Calculated properties

Crystal	Space group	System	Method	Result
HfNTi	Pmn21, no. 31	-	PET-MAD-S 1.6 (machine-learned potential)	Voigt–Reuss–Hill shear modulus 113.4 GPa; polycrystalline Young's modulus (Hill) 282.3 GPa; highest Gamma-point phonon wavenumber of the calculated cell 573.6 1/cm
AlGaIn2O6	P-6m2, no. 187	superlattice period 1 + 1	MACE-MPA-0+D3(BJ) (machine-learned potential)	Voigt–Reuss–Hill shear modulus 78.79 GPa; polycrystalline Young's modulus (Hill) 205.6 GPa; highest Gamma-point phonon wavenumber of the calculated cell 704.3 1/cm; ν_VRH 0.305; v_L (polycrystal) 6.762 km/s; polycrystalline shear wave velocity 3.582 km/s
NiRuSi2	Pmn21, no. 31	-	PET-OMat-S (machine-learned potential)	Voigt–Reuss–Hill shear modulus 96.60 GPa; polycrystalline Young's modulus (Hill) 247.8 GPa; highest Gamma-point phonon wavenumber of the calculated cell 469.4 1/cm
TaTiCo4Al2	P4/mmm	1 + 1 superlattice	PET-OMat-S (machine-learned potential)	Voigt–Reuss–Hill shear modulus 68.19 GPa; polycrystalline Young's modulus (Hill) 181.2 GPa; C11 221.2 GPa; C12 143.6 GPa; C13 152.0 GPa; C33 255.4 GPa
FeW	Pm-3m, no. 221	superlattice period 1 + 1	PET-OMat-S (machine-learned potential)	Voigt–Reuss–Hill shear modulus 60.52 GPa; polycrystalline Young's modulus (Hill) 167.2 GPa; ν_VRH 0.381
CoCu2NiTi4	P21/m, no. 11	superlattice period 2 + 2	EAM (force field)	Voigt–Reuss–Hill shear modulus 35.80 GPa; polycrystalline Young's modulus (Hill) 97.34 GPa; ν_VRH 0.359; v_L (polycrystal) 5.118 km/s; polycrystalline shear wave velocity 2.397 km/s; Debye temperature (elastic) 329.2 K
AsB4N2P	R3m, no. 160	superlattice period 1 + 1	PET-OMat-S (machine-learned potential)	Voigt–Reuss–Hill shear modulus 142.4 GPa; polycrystalline Young's modulus (Hill) 342.8 GPa; C11 338.6 GPa; C12 108.7 GPa; C13 83.80 GPa; C33 532.0 GPa
As2CoCuP2	P-1, no. 2	superlattice period 2 + 2	MACE-MPA-0 (machine-learned potential)	Voigt–Reuss–Hill shear modulus 44.84 GPa; polycrystalline Young's modulus (Hill) 117.4 GPa; highest Gamma-point phonon wavenumber of the calculated cell 370.2 1/cm